Q: What does HSE06-D3(BJ)//r2SCAN+rVV10 with a CCSD(T) cluster correction give for the etch step (*CH2)SiF(CH3)2 + HF(g) → *CH3 + SiF2(CH3)2(g) (HF breaking the last Si-C back bond) on SiO<sub>2</sub>(101) surface in the α-cristobalite phase with a silanol number of 4.9 OH/nm² (single silanols) (A<sub>cell</sub> = 1.63 nm²) (remark: not checked against measurements)?
A: The adsorption energy E<sub>ads</sub> before reaction (negative = exothermic) is -0.29 eV, the energy of the separated products relative to the separated reactants is -1.10 eV, the energy of the adsorbed products relative to the separated reactants is -1.51 eV and the E<sub>des</sub> of the gaseous product is 0.41 eV.